Simulation summary

* monoclinic Ca2Zn(BO3)2 [C2/m, No. 12]: DFT (r2SCAN) mean atomic volume 10.4 Å3/atom
* monoclinic K2AcUS4 [P2/m, No. 10]: r²SCAN+rVV10 mean atomic volume 28.9 Å3/atom